[DD-r²SCANH] hexagonal LiKSO4: lowest direct band-to-band transition energy minus band gap in DD-r2SCANH = 0.09 eV
[DD-r²SCANH with spin-orbit coupling] Si3O4Br2Cl2 [I-4, no. 82]: lowest direct band-to-band transition energy minus band gap in DD-r2SCANH = 0.03 eV
[DD-r²SCANH with spin-orbit coupling] Be2MgTeO6 [R-3, no. 148]: lowest direct band-to-band transition energy minus band gap in DD-r2SCANH = 0.02 eV
[DD-r²SCANH with spin-orbit coupling] HfK2I6 [I4/m, no. 87]: lowest direct band-to-band transition energy minus band gap in DD-r2SCANH = 0.00 eV
[DD-r²SCANH with spin-orbit coupling] KAs4O6Cl [P6/mmm]: lowest direct band-to-band transition energy minus band gap in DD-r2SCANH = 0.14 eV
[DD-r²SCANH with spin-orbit coupling] rock-salt RbF [Fm-3m, no. 225]: lowest direct band-to-band transition energy minus band gap in DD-r2SCANH = 0.20 eV
[DD-r²SCANH with spin-orbit coupling] MgLi2GeO4 [C222_1, no. 20]: lowest direct band-to-band transition energy minus band gap in DD-r2SCANH = 0.00 eV
[DD-r²SCANH with spin-orbit coupling] LaCsS2 [R-3m, no. 166]: lowest direct band-to-band transition energy minus band gap in DD-r2SCANH = 0.19 eV
[DD-r²SCANH with spin-orbit coupling] LiLaS2 [P3m1]: lowest direct band-to-band transition energy minus band gap in DD-r2SCANH = 0.26 eV
[DD-r²SCANH] MgCaO2 [R-3m, no. 166]: lowest direct band-to-band transition energy minus band gap in DD-r2SCANH = 0.00 eV
[DD-r²SCANH with spin-orbit coupling] AuKF4 [I4/mcm, no. 140]: lowest direct band-to-band transition energy minus band gap in DD-r2SCANH = 0.01 eV
[DD-r²SCANH with spin-orbit coupling] RbBaCuC4 [I4mm]: lowest direct band-to-band transition energy minus band gap in DD-r2SCANH = 0.21 eV